Computed values

crystal	space group	method	result
WGe2	P6222	LDA	volume 14.6 Å³/atom
WMnFeAl	F-43m	HSE06	incompressibility 274 GPa